Task: estimate the r²SCAN molecular dynamics result for the recoil ejection of SiHBr from the surface of HBr/Si(100) at a coverage of 5.1 HBr per nm² (starting from the clean p(2×2) buckled-dimer surface) (kick along the outward normal to the group SiHBr as a whole, which has 2 Si-Si bonds to the surface and whose Si lies 2.12 Å below the highest atom, 1.18 nm² cell at 0 K, one trajectory after a recoil of 10.37 eV).
Answer: net potential-energy increase ΔEp after 13.53 fs 0.91 eV, net potential-energy increase ΔEp after 26.5 fs 2.20 eV, net potential-energy increase ΔEp after 39.7 fs 3.44 eV, net potential-energy increase ΔEp after 57.3 fs 5.03 eV, net potential-energy increase ΔEp after 74.9 fs 6.05 eV and net potential-energy increase ΔEp after 96.9 fs 7.11 eV